DFT results

rutile O2Sn (P4_2/mnm, tetragonal), (In_Sn–In_Sn) defect complex, charge -1, spin 1/2, about Cs symmetry, nucleus: Sn with 6 O at 2.05 to 2.08 Å, 4.76 Å from the atom with the most spin, mean of 2 alike | PBEsol on HSE06 geometries (remark: the isotropic part lacks core polarization) | isotropic component of the tin-119 hyperfine tensor: 24.4 MHz | A_dip(¹¹⁹Sn) (A∥ = A_iso + 2A_dip): -0.34 MHz